- PbCdSn2Se4 (Cmmm): DFT-HSE06 theoretical E_g 0.00 eV